DFT results

## cubic SrCd₃O₄ in Pm3̄m
PET-OMat-S (machine-learned potential) results
isotropic shear modulus μ (Hill approximation): 49.47 GPa
Hill-averaged Young's modulus: 128.8 GPa
second-order elastic constant C11: 175.5 GPa
second-order elastic constant C12: 74.28 GPa
second-order elastic constant C44: 48.73 GPa
Poisson's ratio from the Hill-averaged bulk and shear moduli: 0.301

## orthorhombic In₈P₃As₅ in Amm2, Amm2 configuration, 42% heteroatomic pairs
SevenNet-0 (machine-learned potential) results
V/N: 28 Å^3/atom

## B2NP in P3m1, +3% uniaxial strain along [0001]
PET-OMat-S (machine-learned potential) results
remark: without LO-TO splitting
highest phonon wavenumber at q = 0 (without LO–TO splitting): 871 cm⁻¹

## tetragonal TiCd in P4/nmm
DFT (LDA) results
remark: doubtful: it includes the strain energy of another functional's geometry
formation energy: -0.1 eV per atom